Calculated properties

* reaction Zn(C2H5)2* → Zn(C2H5)* + C2H5* on Mo(110) precovered with 2.3 acac per nm², 1.75 nm² cell, acac: acetylacetonate: harmonic transition-state theory on optB88-vdW//rev-vdW-DF2 (remark: the same calculation in rev-vdW-DF2 missed its lab check on clean surfaces' barriers; it may split as it lands; the layer has a lower arrangement that the search missed; may be too fast, as any rise to the separated fragments isn't counted) log10 of the forward rate coefficient in s⁻¹ at 200 °C 12.2, log10 of the forward rate coefficient in s⁻¹ at 300 °C 12.5, log10 of the forward rate coefficient in s⁻¹ at 400 °C 12.6